Computed values

| compound | space group | method | average electron effective mass [m_e] |
|---|---|---|---|
| tetragonal ZrGeSi4N8 | I-4, tetragonal | r²SCAN | 0.49 |
| tetragonal Pb2TiBaO6 | P4mm, tetragonal | r²SCAN | 0.25 |